{"formula": "Nb3SeTe8", "sg": "C2/m", "case": "+3.38% shear strain between [100] and [010]", "xc": "LDA", "D(E) averaged from about 0.4 eV below to about 0.4 eV above EF [states/eV per atom]": 0.688}